DFT (PBE) run on NaNi2P2 (I4/mmm) finished: volume = 14.0 Å³ per atom
r2SCAN meta-GGA run on titanium monohydride (Ibam) finished: volume = 9.9 Å³ per atom